1. isolated Ru adatom on Ag(111) under 1.5% biaxial tensile strain: r2SCAN+rVV10 nearest Ag neighbor distance in the transition-state geometry of the most favorable hop 2.62 Å, adatom z coordinate at the saddle point of the easiest hop, with the clean surface's topmost atom at z = 0 1.94 Å, net atomic charge from Bader analysis at the saddle of the easiest hop 0.15 e, magnitude of the adatom's Hirshfeld magnetic moment (spin only) at the easiest hop's transition state 2.83 μ_B
2. Co/Ag(2 ML)/Pt(111) (single adatom, pseudomorphic film): PBEsol (remark: the added element's arrangement is assumed) nearest Ag neighbor distance in the transition-state geometry of the most favorable hop 2.47 Å, adatom z coordinate at the saddle point of the easiest hop, with the clean surface's topmost atom at z = 0 1.87 Å, net atomic charge from Bader analysis at the saddle of the easiest hop 0.25 e, magnitude of the adatom's Hirshfeld magnetic moment (spin only) at the easiest hop's transition state 2.14 μ_B